{"compound": "aqueous oxidation of the Si-H bond of SiH(CH3)2-H (a cluster model of hydrogen-rich SiC or SiCO) by HO2⁻", "system": "extra explicit H2O: 3, etchant: 1 mol/L, mechanism: one-step oxidation", "method": "ωB97M-V/SMD//B3LYP-D4", "remark": "this method missed its lab check; the change with temperature is unreliable", "Gibbs energy barrier at 80 °C (largest rise from the reactants or any minimum reached first) [kJ/mol]": 99.3, "log10 of the Eyring rate per bond in s⁻¹ (80 °C, 1 mol/L of etchant)": -1.8}
{"compound": "gaseous ZrCp2", "system": "name: bis(cyclopentadienyl)zirconium", "method": "binary-encounter-Bethe (BEB) theory on G0W0 levels//ωB97X-D3(BJ)", "remark": "not checked against measurements", "total electron-impact ionization cross section at 50 eV [Å²]": 31.1, "total electron-impact ionization cross section at 70 eV [Å²]": 31.9, "total electron-impact ionization cross section at 100 eV [Å²]": 30.4, "total electron-impact ionization cross section at 200 eV [Å²]": 23.5, "total electron-impact ionization cross section at 500 eV [Å²]": 13.5, "total electron-impact ionization cross section at 1000 eV [Å²]": 8.13}
{"compound": "rock salt AlN with Ti on 2.08% of the cation sites and C on 2.08% of the anion sites", "system": "stress-free, one quasi-random Al47TiCN47 cell", "method": "r²SCAN+rVV10", "remark": "this method missed its lab check", "energy relative to the wurtzite phase [meV per formula unit]": 291.8}
{"compound": "diamond cubic Si", "system": "substitutional W impurity, net charge: -1, unpaired electrons: 1, free-carrier scattering omitted", "method": "r²SCAN + T-matrix and Boltzmann transport", "remark": "this method missed its lab check on dopants that give free carriers; leaves out scattering by the defect's spin or reorientation; sensitive to a small gap between the defect's levels", "lattice thermal conductivity at 300 K (1e17 defects/cm³) [W/(m K)]": 163, "lattice thermal conductivity at 300 K (1e18 defects/cm³) [W/(m K)]": 153, "lattice thermal conductivity at 300 K (1e19 defects/cm³) [W/(m K)]": 117, "lattice thermal conductivity at 300 K (1e20 defects/cm³) [W/(m K)]": 54.2}
{"compound": "Pb on Al sites at the Σ9 (221)[1-10] STGB in fcc Al", "system": "boundary decorated with one Pb atom per 0.48 nm², elongated along its normal at 0 K with the cross-section held fixed, bicrystal cell of 80 sites, smallest width 5.6 Å, interboundary distance 14 Å", "method": "DFT (PBEsol)", "remark": "not checked against measurements; the boundary with Pb gave way in part first, so it may depend much on the loading steps; the clean boundary gave way in part first, so it may depend much on the loading steps; too small to tell from the scatter between runs", "change in the ideal tensile strength from the clean boundary's [%]": -3.7}
{"compound": "cubic TiRu", "space_group": "#221", "system": "vacancy-assisted Zr migration, replacing titanium, with a titanium-site vacancy as its partner", "method": "optB86b-vdW on r²SCAN geometries", "remark": "not checked against measurements", "solute-vacancy binding energy (positive if they attract) [eV]": 0.14}
{"compound": "amorphous SiO2 bearing 2.1 trimethylsiloxy (OSiMe3) groups and 2.1 OH per nm²", "system": "C atom (in C5H8O2; bonded to H and 2 C) of reacted acetylacetone (enol) (turned into C6H11O2 (with CH3 from the slab, on Si)), θ = 0.69 nm⁻²", "method": "HSE06 ΔSCF on r²SCAN+rVV10 geometries", "remark": "not checked against measurements; one small patch, and a learned potential made the glass; the surface is metastable, as it has a lower form; other products may be lower", "core-level C 1s binding-energy shift (relative to C bonded to H and 2 C in gaseous Hacac) [eV]": -1.37}
{"compound": "metathesis reaction GeH4 + SiCl4 → GeH3Cl + SiHCl3 in the gas phase", "method": "r²SCAN-D4//ωB97X-D3(BJ)", "remark": "not checked against measurements", "reaction enthalpy at 298 K [kJ/mol]": 23.9}